{"compound": "PbZn2Pd8", "space_group": "No. 12", "method": "PBEsol", "average DOS within approximately ±0.4 eV of the Fermi level [states/eV per atom]": 0.524}
{"compound": "NbMn2Te6", "space_group": "C2/m", "method": "LDA", "total magnetic moment per atom [μB/atom]": 0.43}
{"compound": "SrAcFeO4", "space_group": "I4mm", "system": "spins 120° spiral", "method": "PBEsol", "mean nearest-neighbour (NN) spacing [angstrom]": 2.152}
{"compound": "AlGaTe2", "space_group": "Cm", "method": "DD-r2SCANH", "computed minimum direct band gap [eV]": 2.229}
{"compound": "ZnCd5S3Se3", "space_group": "No. 156", "system": "-0.75% (10-10) biaxial strain", "method": "MACE-MPA-0 (machine-learned potential)", "cell volume per atom [A^3/atom]": 27.0}
{"compound": "indium monosulfide (InS)", "space_group": "No. 221", "experiment": "InS (Pnnm): formation enthalpy = -133.9 kJ/mol (298 K)", "method": "MS0", "ΔH_f [eV per atom]": -0.06}
{"compound": "MoCr2Se4Te2", "space_group": "No. 156", "method": "MACE-MPA-0 (machine-learned potential)", "remark": "not the ground state; doubtful: it includes the strain energy of another functional's geometry", "ΔH_f [eV per atom]": -0.35}
{"compound": "Ag5Pt", "space_group": "No. 12", "method": "optPBE-vdW", "average DOS within approximately ±0.2 eV of the Fermi level [states/eV per atom]": 0.346}
{"compound": "SnMoO2", "space_group": "No. 156", "method": "r2SCAN+rVV10", "ΔH_f [eV per atom]": -1.28}
{"compound": "LaAu", "space_group": "P63/mmc", "system": "on the lattice of LaPt", "method": "BEEF-vdW", "average DOS within approximately ±0.2 eV of the Fermi level [states/eV per atom]": 1.288, "average v_F [10⁵ m/s]": 2.780}
{"compound": "RuF2Br2", "space_group": "No. 65", "method": "rVV10", "remark": "not the ground state", "arithmetic mean of the Voigt and Reuss shear moduli [GPa]": 14.06, "E_VRH [GPa]": 35.40, "highest spin magnetic moment among all atomic sites [μ_B]": 1.208, "Hill-averaged Poisson ratio": 0.259}
{"compound": "Zr3Ca2O8", "space_group": "No. 12", "method": "r²SCAN", "m_e* [mₑ]": 1.10}
{"compound": "Mo2Ni2Si3Ge", "space_group": "No. 99", "method": "PBEsol", "ΔH_f [eV per atom]": -0.23}
{"compound": "CdAg2CsF5", "space_group": "No. 71", "method": "HSE06+BSE", "binding energy of the lowest zero-momentum exciton [eV]": 1.042}
{"compound": "Sc3C2", "space_group": "R-3m", "method": "r²SCAN", "lattice parameter a [angstrom]": 3.368, "c [angstrom]": 25.79, "theoretical density [g cm⁻³]": 3.124, "mean nearest-neighbour (NN) spacing [angstrom]": 2.246, "shortest C–neighbor distance in the first coordination shell [angstrom]": 2.200, "largest C–ligand distance in the first coordination shell [angstrom]": 2.430}
{"compound": "NbWMoTe6", "space_group": "P3m1", "method": "rVV10", "average DOS within approximately ±0.2 eV of the Fermi level [states/eV per atom]": 0.406, "arithmetic mean of the Voigt and Reuss shear moduli [GPa]": 23.41, "E_VRH [GPa]": 58.73, "elastic stiffness constant C11 [GPa]": 107.3, "elastic stiffness constant C12 [GPa]": 33.00, "elastic stiffness constant C13 [GPa]": 19.83}